According to PBEsol + defect scattering theory, a Pt dopant on a Si site in TiSi<sub>2</sub> [Cmcm] (Wyckoff 4c site of Si, shortest interatomic distance 2.51 Å (to Si)) (remark: not checked against measurements) has an average residual resistivity per at.% over crystal directions, dilute limit of 56.0 μΩ cm per at.%.